Computed values

hydroxylated monoclinic ZrO2(-111) surface (4.5 bridging OH/nm²), surface Zr atom (bonded to 6 O; 1.4 Å below the adsorbate-free surface's top heavy atom) beside intact adsorbed acetone, surface coverage 0.75 nm⁻²
functional: PBEsol ΔSCF on r2SCAN+rVV10 geometries
remark: its lab check passed, but had no case like this; a bond of the surface opens; less sure for a transition metal in a compound
XPS chemical shift of Zr 3d5/2 from the substrate component: 0.35 eV